First-principles data

Q: What does r²SCAN give for a suspended (100)-oriented film, 0.67 nm in thickness, of NbP [I4₁md, no. 109] (4 atomic layers, with 2.6 O atoms/nm² adsorbed in an ordered layer on the top face) (remark: not checked against measurements; magnetic here, unlike the bulk, perhaps spuriously)?
A: The adsorption energy per O atom relative to ½ O₂ (negative = bound, no ZPE) is -5.28 eV.